Simulation summary

At the DFT-r2SCAN level, La$_3$Pt$_4$Ga$_7$ (C2/m, no. 12) shows a nearest neighbours (Pt–Ga) of 2.51 Å, a nearest neighbours (La–Pt) of 2.95 Å and a nearest neighbours (La–Ga) of 3.13 Å. According to DFT-r2SCAN, Ag$_8$Zn (I4/mmm, no. 139) has a reflectance (450 nm) of 93 %, a reflectance (550 nm) of 95 %, a reflectance (633 nm) of 96 % and a reflectance (650 nm) of 96 %. At the DFT-HSE06 level, K$_2$SeBr$_6$ (P4/mnc, no. 128) shows a calculated band gap of 2.5 eV. At the DFT-r2SCAN level, Zr$_2$VMn$_3$ (R$\bar{3}$m, no. 166) shows an interband ε2 (3 eV) of 16 and an interband ε2 (5 eV) of 9.8. At the DFT-r2SCAN level, Ba2AgAu4Sn3 (P-4m2) shows a volume of 26 Å³/atom. At the r²SCAN+rVV10 level, K3PoF (Pm-3m) shows a formation energy of -1.9 eV/atom. According to r²SCAN+U, NiCo2SiO4 (Cm) has a volume of 11 Å³/atom. According to r²SCAN+rVV10, La$_6$Bi$_2$Sb$_3$Te (C2/m, no. 12) has a calculated band gap with spin-orbit coupling of 0.00 eV. According to DFT-r2SCAN, Zr$_5$Ru$_3$ (P4/mmm, no. 123) has an absorption of a small sphere in water (400 to 700 nm) of 10 μm²/μm³ and an absorption of a small sphere in water (700 to 1350 nm) of 4.3 μm²/μm³. According to DFT-r2SCAN, TiMo (Amm2, no. 38) has a permittivity at 633 nm (ε1) of -3.9 and a permittivity at 633 nm (ε2) of 24. According to r²SCAN+U+rVV10, CoPaI$_6$ (P$\bar{3}$1m, no. 162) has a mean electron effective mass of 14.00 m_e. At the DFT-r2SCAN level, BiGaRuO$_6$ (P4$_2$nm, no. 102) shows a field gradient Vzz (Bi) of 17.2 ×10²¹ V/m², a field gradient's asymmetry (Bi) of 0.09, a quadrupole coupling size (Bi) of 175 MHz, a highest NQR line (Bi) of 29.2 MHz, a field gradient Vzz (Ga) of -3.16 ×10²¹ V/m² and a field gradient's asymmetry (Ga) of 0.11.